{"formula": "BaSrZr2O6", "sg": "P-6m2, no. 187", "xc": "HSE06", "remark": "doubtful: the cell and its end members may not have kept one structure", "mixing enthalpy with respect to P63/mmc BaZrO3 and P63/mmc SrZrO3 [meV per atom]": 4.165}